Simulation summary

HSE06 on r2SCAN geometries predicts that a Zn atom (bonded to 5 O at 2.00 to 2.11 Å) in amorphous oxide of Ga and Zn in the atomic ratio 1:5 (pristine, quenched model 3) (remark: such values missed their lab check; a learned potential made the glass) has a C_Q(⁶⁷Zn) of 10.7 MHz. r²SCAN predicts that a Zn atom (bonded to 4 O at 1.95 to 2.03 Å) (the lower in coupling of 2 such) in amorphous oxide of In and Zn in the atomic ratio 1:5 (pristine, quenched model 4) (remark: such values missed their lab check; a learned potential made the glass) has a C_Q(⁶⁷Zn) of -10.0 MHz and an EFG tensor asymmetry of 0.63.